[DD-RSH-CAM] cubic Zn4SeS3 (P-43m), Ta substitutional on Zn (Ta_Zn), atomically ordered alloy: Ta–S nearest-neighbour bond length for charge +3 = 2.29 angstrom, displacement of Ta from the lattice site in charge state +3 = 0.01 angstrom, Ta–S nearest-neighbour bond length for charge +2 = 2.33 angstrom, displacement of Ta from the lattice site in charge state +2 = 0.04 angstrom, Ta–S nearest-neighbour bond length for charge +1 = 2.40 angstrom, displacement of Ta from the lattice site in charge state +1 = 0.03 angstrom